Relaxed structures from a DFT study of CCHCHCHC adsorbed on Al/Co-terminated CoAl(110) precovered with 13.2 Al per nm²

They can include metastable forms and reference structures, such as a clean host or a free molecule. Learned potentials proposed many of the starting structures, and made any amorphous part.

A slab (Al44C5Co32H3), relaxed in rev-vdW-DF2 with the first 32 atoms held:
84
Lattice="9.8332 0 0 -3.2777 9.2708 0 0 0 25" pbc="T T F"
Al 0 0 6
Co 2.458 0 6
Al 4.917 0 6
Co 7.375 0 6
Co -0.819 2.318 6
Al 1.639 2.318 6
Co 4.097 2.318 6
Al 6.555 2.318 6
Al -1.639 4.635 6
Co 0.819 4.635 6
Al 3.278 4.635 6
Co 5.736 4.635 6
Co -2.458 6.953 6
Al 0 6.953 6
Co 2.458 6.953 6
Al 4.917 6.953 6
Co 0.819 1.159 8.007
Al 3.278 1.159 8.007
Co 5.736 1.159 8.007
Al 8.194 1.159 8.007
Al 0 3.477 8.007
Co 2.458 3.477 8.007
Al 4.917 3.477 8.007
Co 7.375 3.477 8.007
Co -0.819 5.794 8.007
Al 1.639 5.794 8.007
Co 4.097 5.794 8.007
Al 6.555 5.794 8.007
Al -1.639 8.112 8.007
Co 0.819 8.112 8.007
Al 3.278 8.112 8.007
Co 5.736 8.112 8.007
Co 2.446 0 9.992
Al 4.91 0.009 10.029
Al 1.634 2.319 10.032
Co 4.092 2.319 9.998
Al 6.546 2.309 10.033
Co 9.005 2.319 10.01
Al -1.634 4.631 10.006
Co 0.824 4.631 10
Al 3.299 4.64 10.042
Co 5.746 4.631 9.995
Co -2.457 6.956 9.997
Al 0.004 6.962 10.004
Co 2.478 6.954 9.984
Co 4.095 9.265 10.01
Al 6.551 9.26 10.048
Al 4.929 6.944 10.071
Al 1.668 5.809 11.922
Al 3.284 8.095 11.942
Al 3.242 1.144 11.979
Al 8.172 1.149 11.967
Al 4.933 3.45 11.971
Al 0.011 3.472 12.027
Co -0.803 5.787 12.014
Al 6.568 5.814 11.961
Al -1.624 8.103 12.011
Co 0.799 8.114 12.031
Co 0.801 1.165 12.07
Co 2.479 3.486 12.092
Co 7.386 3.505 12.074
Co 5.674 1.166 12.167
Co 5.783 8.11 12.227
Co 4.157 5.726 12.256
Al -1.645 4.754 13.982
Al 0.356 6.646 14.043
Al 6.922 2.16 14.114
Al 1.575 2.383 14.09
Al 2.056 8.803 14.132
Al 2.6 4.955 14.224
Al 4.322 7.408 14.248
Al 9.312 0.657 14.292
Al 4.202 1.956 14.397
Al 5.409 4.816 14.352
Al -0.662 9.123 14.445
Al 7.119 7.483 14.483
C 5.499 3.062 15.339
C 6.965 5.692 15.298
C 5.852 3.167 16.707
C 7.035 5.369 16.681
C 6.541 4.223 17.321
H 7.542 6.082 17.35
H 5.6 2.329 17.376
H 6.736 4.133 18.393

A slab (Al44C5Co32H3), relaxed in rev-vdW-DF2 with the first 32 atoms held:
84
Lattice="9.8332 0 0 -3.2777 9.2708 0 0 0 25" pbc="T T F"
Al 0 0 6
Co 2.458 0 6
Al 4.917 0 6
Co 7.375 0 6
Co -0.819 2.318 6
Al 1.639 2.318 6
Co 4.097 2.318 6
Al 6.555 2.318 6
Al -1.639 4.635 6
Co 0.819 4.635 6
Al 3.278 4.635 6
Co 5.736 4.635 6
Co -2.458 6.953 6
Al 0 6.953 6
Co 2.458 6.953 6
Al 4.917 6.953 6
Co 0.819 1.159 8.007
Al 3.278 1.159 8.007
Co 5.736 1.159 8.007
Al 8.194 1.159 8.007
Al 0 3.477 8.007
Co 2.458 3.477 8.007
Al 4.917 3.477 8.007
Co 7.375 3.477 8.007
Co -0.819 5.794 8.007
Al 1.639 5.794 8.007
Co 4.097 5.794 8.007
Al 6.555 5.794 8.007
Al -1.639 8.112 8.007
Co 0.819 8.112 8.007
Al 3.278 8.112 8.007
Co 5.736 8.112 8.007
Al 0 0 10.02
Co 2.455 0.001 9.99
Co 7.368 0.001 9.997
Al 1.633 2.317 10.014
Co 4.095 2.312 9.994
Co 9.01 2.321 10.012
Co 0.82 4.635 10.015
Al 3.28 4.632 10.01
Co 5.748 4.629 9.99
Al 4.928 6.949 10.004
Co -2.448 6.954 9.995
Al -0.002 6.958 10.046
Co 2.452 6.96 9.989
Al 4.911 0.007 10.06
Al 6.544 2.313 10.056
Al -1.636 4.64 10.055
Al 3.271 8.104 11.945
Al 3.269 1.146 11.969
Al 8.169 1.15 11.96
Al -0.014 3.49 12.016
Al 4.908 3.491 11.971
Al 1.659 5.819 11.971
Co 4.127 5.785 12.001
Al 6.565 5.789 11.989
Al -1.653 8.133 11.986
Co 5.746 8.089 12.039
Co 0.81 1.181 12.072
Co 2.458 3.45 12.054
Co 7.356 3.478 12.124
Co 0.791 8.125 12.126
Co -0.803 5.825 12.154
Co 5.687 1.179 12.261
Al 1.589 2.371 14.05
Al 3.04 4.824 14.028
Al 9.491 0.227 14.077
Al 4.522 7.202 14.077
Al -1.472 4.515 14.154
Al 2.237 8.762 14.247
Al 7.15 2.027 14.265
Al -0.584 8.916 14.328
Al 4.439 2.242 14.357
Al 5.698 4.651 14.431
Al 0.626 6.238 14.393
Al 7.247 7.03 14.37
C 2.809 1.446 15.289
C 0.808 7.942 15.436
C 3.051 1.303 16.684
C 0.662 8.234 16.811
H 2.747 2.142 17.33
C 3.575 0.199 17.374
H 0.805 7.418 17.538
H 3.606 0.276 18.463

A slab (Al44C5Co32H3), relaxed in rev-vdW-DF2 with the first 32 atoms held:
84
Lattice="9.8332 0 0 -3.2777 9.2708 0 0 0 25" pbc="T T F"
Al 0 0 6
Co 2.458 0 6
Al 4.917 0 6
Co 7.375 0 6
Co -0.819 2.318 6
Al 1.639 2.318 6
Co 4.097 2.318 6
Al 6.555 2.318 6
Al -1.639 4.635 6
Co 0.819 4.635 6
Al 3.278 4.635 6
Co 5.736 4.635 6
Co -2.458 6.953 6
Al 0 6.953 6
Co 2.458 6.953 6
Al 4.917 6.953 6
Co 0.819 1.159 8.007
Al 3.278 1.159 8.007
Co 5.736 1.159 8.007
Al 8.194 1.159 8.007
Al 0 3.477 8.007
Co 2.458 3.477 8.007
Al 4.917 3.477 8.007
Co 7.375 3.477 8.007
Co -0.819 5.794 8.007
Al 1.639 5.794 8.007
Co 4.097 5.794 8.007
Al 6.555 5.794 8.007
Al -1.639 8.112 8.007
Co 0.819 8.112 8.007
Al 3.278 8.112 8.007
Co 5.736 8.112 8.007
Co 7.373 0.002 9.993
Al 9.828 0.005 10.003
Al 1.657 2.327 10.003
Co 4.11 2.306 10.003
Al 6.56 2.319 10.025
Co 9.01 2.326 9.987
Co 0.822 4.649 9.995
Co 5.733 4.637 10.002
Al -1.639 4.658 10.035
Co 2.448 6.939 10.002
Al 4.906 6.941 10.027
Co 7.365 6.963 10.005
Co -0.816 9.261 10.002
Al 1.629 9.259 10.038
Al 3.286 4.628 10.051
Al -0.013 6.957 10.073
Al 0.019 3.488 11.928
Al 3.265 8.1 11.935
Al 3.275 1.145 11.991
Co 0.825 1.179 11.973
Al 8.192 1.174 12.023
Al 4.924 3.466 11.992
Al 1.625 5.789 11.97
Al 6.537 5.81 11.985
Al -1.643 8.108 12.01
Co 5.723 8.146 12.039
Co 5.752 1.153 12.088
Co 2.488 3.424 12.1
Co 7.387 3.497 12.052
Co -0.89 5.796 12.212
Co 4.12 5.768 12.186
Co 0.813 8.139 12.214
Al 0.078 0.044 13.953
Al 6.59 2.376 14.054
Al 1.153 2.5 14.113
Al 4.694 7.319 14.101
Al -1.137 4.109 14.186
Al 2.683 4.892 14.194
Al 2.069 9.165 14.184
Al 0.571 6.569 14.273
Al 5.365 4.738 14.422
Al 3.856 2.444 14.462
Al -2.059 6.754 14.486
Al -0.606 9.076 14.468
C 5.996 6.41 15.342
C 3.379 8.209 15.299
C 3.599 8.014 16.645
C 5.712 6.574 16.747
C 4.644 7.26 17.298
H 2.912 8.49 17.364
H 6.413 6.139 17.475
H 4.598 7.267 18.391

A slab (Al44C5Co32H3), relaxed in rev-vdW-DF2 with the first 32 atoms held:
84
Lattice="9.8332 0 0 -3.2777 9.2708 0 0 0 25" pbc="T T F"
Al 0 0 6
Co 2.458 0 6
Al 4.917 0 6
Co 7.375 0 6
Co -0.819 2.318 6
Al 1.639 2.318 6
Co 4.097 2.318 6
Al 6.555 2.318 6
Al -1.639 4.635 6
Co 0.819 4.635 6
Al 3.278 4.635 6
Co 5.736 4.635 6
Co -2.458 6.953 6
Al 0 6.953 6
Co 2.458 6.953 6
Al 4.917 6.953 6
Co 0.819 1.159 8.007
Al 3.278 1.159 8.007
Co 5.736 1.159 8.007
Al 8.194 1.159 8.007
Al 0 3.477 8.007
Co 2.458 3.477 8.007
Al 4.917 3.477 8.007
Co 7.375 3.477 8.007
Co -0.819 5.794 8.007
Al 1.639 5.794 8.007
Co 4.097 5.794 8.007
Al 6.555 5.794 8.007
Al -1.639 8.112 8.007
Co 0.819 8.112 8.007
Al 3.278 8.112 8.007
Co 5.736 8.112 8.007
Co 2.445 0.005 9.998
Al 4.907 0.007 10.031
Co -0.808 2.307 10.01
Co 4.088 2.329 9.997
Al 6.549 2.313 10.01
Al -1.632 4.631 9.989
Co 0.833 4.628 10.01
Al 3.285 4.638 10.044
Co 5.738 4.64 9.989
Co 7.371 6.95 9.989
Al 0.002 6.96 10.01
Co 2.461 6.956 10.003
Co 4.095 9.268 10.003
Al 6.555 9.263 10.044
Al 1.638 2.318 10.053
Al 4.921 6.95 10.051
Al 8.183 1.137 11.985
Al 3.277 1.16 11.979
Al 0.016 3.465 12.035
Al 4.95 3.491 11.988
Co 7.409 3.479 11.975
Co -0.81 5.761 11.975
Al 1.656 5.812 11.984
Al 6.55 5.798 12.002
Al -1.642 8.074 11.988
Al 3.284 8.108 11.972
Co 0.823 1.135 12.146
Co 5.718 1.191 12.067
Co 2.482 3.482 12.144
Co 4.116 5.771 12.116
Co 0.783 8.118 12.069
Co 5.764 8.103 12.118
Al 8.13 4.681 13.986
Al 6.912 2.223 14.085
Al 0.209 6.647 14.085
Al 2.06 8.975 14.114
Al 1.548 2.383 14.167
Al 9.397 0.555 14.292
Al 4.248 2.206 14.338
Al 2.606 4.861 14.294
Al 4.353 7.351 14.261
Al -0.664 9.165 14.336
Al 5.457 4.738 14.398
Al 7.186 7.18 14.399
C 4.004 5.716 15.417
C 5.779 8.225 15.417
C 4.208 5.909 16.803
C 5.663 7.969 16.804
C 4.98 6.907 17.424
H 3.706 5.22 17.501
H 6.143 8.672 17.502
H 5.02 6.878 18.516

A slab (Al44C5Co32H3), relaxed in rev-vdW-DF2 with the first 32 atoms held:
84
Lattice="9.8332 0 0 -3.2777 9.2708 0 0 0 25" pbc="T T F"
Al 0 0 6
Co 2.458 0 6
Al 4.917 0 6
Co 7.375 0 6
Co -0.819 2.318 6
Al 1.639 2.318 6
Co 4.097 2.318 6
Al 6.555 2.318 6
Al -1.639 4.635 6
Co 0.819 4.635 6
Al 3.278 4.635 6
Co 5.736 4.635 6
Co -2.458 6.953 6
Al 0 6.953 6
Co 2.458 6.953 6
Al 4.917 6.953 6
Co 0.819 1.159 8.007
Al 3.278 1.159 8.007
Co 5.736 1.159 8.007
Al 8.194 1.159 8.007
Al 0 3.477 8.007
Co 2.458 3.477 8.007
Al 4.917 3.477 8.007
Co 7.375 3.477 8.007
Co -0.819 5.794 8.007
Al 1.639 5.794 8.007
Co 4.097 5.794 8.007
Al 6.555 5.794 8.007
Al -1.639 8.112 8.007
Co 0.819 8.112 8.007
Al 3.278 8.112 8.007
Co 5.736 8.112 8.007
Al 4.923 0.004 10.028
Co 7.383 0.005 10.009
Al 1.635 2.31 10.041
Co 4.087 2.317 10
Al 6.552 2.324 10.037
Co 9.009 2.31 10.004
Co 0.813 4.637 9.991
Al 3.268 4.629 10.014
Co 5.737 4.632 9.992
Al 8.187 4.63 10.033
Al 0.002 6.948 10.019
Co -2.452 6.955 10.002
Co 2.463 6.953 9.993
Al 4.927 6.965 10.016
Co -0.812 9.267 10.014
Al 0.01 0.002 10.05
Al 0 3.472 11.939
Al 3.274 1.171 11.993
Al 8.197 1.165 11.975
Al 4.9 3.485 11.97
Al 1.632 5.796 11.989
Co 4.117 5.791 12.002
Al 6.55 5.789 11.961
Al -1.637 8.113 11.986
Al 3.282 8.113 11.981
Co 5.709 1.188 12.101
Co 2.456 3.49 12.101
Co -0.835 5.806 12.098
Co 0.821 8.098 12.073
Co 5.76 8.092 12.141
Co 0.85 1.141 12.197
Co 7.341 3.494 12.169
Al 3.154 4.815 14.05
Al 1.706 9.177 14.023
Al -1.308 4.449 14.096
Al 0.079 6.924 14.108
Al 4.705 7.07 14.084
Al 9.31 0.306 14.234
Al 6.951 1.889 14.225
Al 1.311 2.571 14.167
Al 5.918 4.439 14.395
Al 7.27 7.065 14.443
Al 2.214 0.118 14.463
Al 4.109 2.341 14.494
C 3.174 6.507 15.137
C 0.282 3.941 15.171
C 1.012 4.838 15.883
C 2.139 7.03 15.867
C 0.83 6.331 15.963
H 1.934 4.501 16.396
H 2.237 7.995 16.397
H 0.183 6.684 16.783

A slab (Al44Co32), relaxed in rev-vdW-DF2 with the first 32 atoms held:
76
Lattice="9.8332 0 0 -3.2777 9.2708 0 0 0 25" pbc="T T F"
Al 0 0 6
Co 2.458 0 6
Al 4.917 0 6
Co 7.375 0 6
Co -0.819 2.318 6
Al 1.639 2.318 6
Co 4.097 2.318 6
Al 6.555 2.318 6
Al -1.639 4.635 6
Co 0.819 4.635 6
Al 3.278 4.635 6
Co 5.736 4.635 6
Co -2.458 6.953 6
Al 0 6.953 6
Co 2.458 6.953 6
Al 4.917 6.953 6
Co 0.819 1.159 8.007
Al 3.278 1.159 8.007
Co 5.736 1.159 8.007
Al 8.194 1.159 8.007
Al 0 3.477 8.007
Co 2.458 3.477 8.007
Al 4.917 3.477 8.007
Co 7.375 3.477 8.007
Co -0.819 5.794 8.007
Al 1.639 5.794 8.007
Co 4.097 5.794 8.007
Al 6.555 5.794 8.007
Al -1.639 8.112 8.007
Co 0.819 8.112 8.007
Al 3.278 8.112 8.007
Co 5.736 8.112 8.007
Co 2.456 0.002 9.999
Al 1.637 2.32 10.014
Co 4.094 2.319 9.999
Al 6.545 2.31 10.027
Co 9.013 2.316 9.996
Al -1.635 4.634 10.014
Co 0.821 4.637 9.997
Al 3.29 4.643 10.028
Co 5.74 4.634 9.998
Co -2.455 6.95 9.999
Al 0.003 6.966 10.028
Co 2.463 6.96 9.999
Co 4.093 9.264 9.999
Al 6.552 9.258 10.027
Al 4.908 0.006 10.052
Al 4.925 6.947 10.052
Al 8.185 1.145 11.956
Co 0.814 1.164 12.035
Al 3.275 1.16 11.994
Al 0.001 3.477 12.023
Co 2.453 3.479 12.038
Al 4.918 3.476 11.992
Co 7.383 3.472 12.035
Co -0.814 5.789 12.038
Al 1.649 5.808 11.954
Al 6.559 5.791 11.993
Al -1.639 8.112 11.992
Al 3.278 8.111 11.963
Co 5.716 1.183 12.14
Co 4.119 5.767 12.142
Co 0.788 8.123 12.141
Co 5.768 8.101 12.141
Al 1.632 2.319 14.04
Al -1.634 4.629 14.04
Al 9.501 0.396 14.153
Al 7.039 2.135 14.153
Al 2.78 4.827 14.157
Al 0.348 6.546 14.156
Al 4.408 7.317 14.216
Al 2.152 8.912 14.215
Al 4.321 2.187 14.412
Al 5.503 4.772 14.411
Al 7.178 7.12 14.412
Al -0.612 9.095 14.41
